First-principles data

Task: estimate the r2SCAN on r2SCAN+rVV10 geometries result for a Si atom (bonded to 3 Cl and Si; one of 2 alike) of intact adsorbed Si2Cl6 on pristine molybdenum (110) substrate (coverage 0.89 per nm²) (remark: at best metastable, as a reacted form is lower).
Answer: ground-state q_Bader(Si) 2.08 e, q_Bader(Si) with the core hole (hole charge included) 0.92 e and adsorbate Bader electron gain in the core-hole state (overstates charge transfer) 1.06

Q: What does r2SCAN on r2SCAN+rVV10 geometries give for a surface Si atom (bonded to 3 N, and to O of the adsorbate; 0.3 Å below the adsorbate-free surface's top heavy atom) beside intact adsorbed acetylacetone (enol) on bare (0001) β-Si3N4 (coverage 0.67 per nm²) (remark: the surface is metastable, as it has a lower form; at best metastable, as a reacted form is lower)?
A: The ground-state q_Bader(Si) is 3.08 e and the q_Bader(Si) with the core hole (hole charge included) is 3.05 e.